First-principles data

Within r²SCAN, the Sc-Zn-Ga compound Sc₃Zn₇Ga₄ (C2/m, No. 12) is found to have a mean Bader effective charge QB of Sc of 1.52 e, a mean Bader effective charge QB of Zn of -0.30 e and a mean Bader effective charge QB of Ga of -0.61 e.

Within r²SCAN, the Ba-Ni-In compound BaNiIn₃ (I4mm, No. 107) is found to have a mean Bader effective charge QB of Ba of 1.21 e, a mean Bader effective charge QB of Ni of -0.60 e and a mean Bader effective charge QB of In of -0.20 e.

L12 TmAl₃ was studied in r²SCAN, where its mean Bader effective charge QB of Tm equals 1.13 e and its mean Bader effective charge QB of Al equals -0.38 e.

Within r²SCAN, the Mg-V-Rh compound MgV₄Rh₅ (P4/mmm, No. 123) is found to have a mean Bader effective charge QB of Mg of 1.56 e, a mean Bader effective charge QB of V of 1.13 e and a mean Bader effective charge QB of Rh of -1.22 e.

IrPd2Ga2 (Cmmm) was studied in r²SCAN, where its mean Bader effective charge QB of Ir equals -0.91 e, its mean Bader effective charge QB of Pd equals -0.36 e and its mean Bader effective charge QB of Ga equals 0.81 e.

LiPaAsO (P4/nmm) was studied in r²SCAN, where its mean Bader effective charge QB of Li equals 0.85 e, its mean Bader effective charge QB of Pa equals 2.30 e, its mean Bader effective charge QB of As equals -1.83 e and its mean Bader effective charge QB of O equals -1.32 e.

Within r²SCAN, the Ba-Ag-In compound BaAg₅In (I-4m2, No. 119) is found to have a mean Bader effective charge QB of Ba of 1.24 e, a mean Bader effective charge QB of Ag of -0.30 e and a mean Bader effective charge QB of In of 0.28 e.

Within r²SCAN, the niobium iron boride NbFe₂B₂ (I4/mmm, No. 139) is found to have a mean Bader effective charge QB of Nb of 1.48 e, a mean Bader effective charge QB of Fe of 0.18 e and a mean Bader effective charge QB of B of -0.92 e.

Within r²SCAN+U, Ag2CrO2 (P-3m1) is found to have a mean Bader effective charge QB of Ag of 0.25 e, a mean Bader effective charge QB of Cr of 1.88 e and a mean Bader effective charge QB of O of -1.19 e.

Within r²SCAN, the magnesium silver phosphide MgAgP (P6₃/mmc, No. 194) is found to have a mean Bader effective charge QB of Mg of 1.67 e, a mean Bader effective charge QB of Ag of -0.34 e and a mean Bader effective charge QB of P of -1.34 e.

Within r²SCAN, the strontium palladium indium silicide Sr₂Pd₆InSi (C2/m, No. 12) is found to have a mean Bader effective charge QB of Sr of 1.44 e, a mean Bader effective charge QB of Pd of -0.67 e, a mean Bader effective charge QB of In of 0.31 e and a mean Bader effective charge QB of Si of 0.85 e.

indium selenobromide (InSeBr) (P2₁/c, No. 14) was studied in r²SCAN+rVV10, where its mean Bader effective charge QB of In equals 1.29 e, its mean Bader effective charge QB of Se equals -0.70 e and its mean Bader effective charge QB of Br equals -0.60 e.